Simulation summary

With RPBE, we obtain for an Ir_Ni center in CsCl-type NiAl (remark: not checked against measurements) a one third of the trace of the isotropic elastic dipole tensor, Tr(P)/3 (positive if the defect expands the lattice) of 3.8 eV.

With HSE06, we obtain for interstitial Zn in zinc-blende SiGe (space group F-43m) (an ordered alloy, in the lowest form on its migration path) (remark: not checked against measurements) an elastic dipole P at charge 0, with P_ij = P δ_ij (positive for expansion of the host) of 7.4 eV.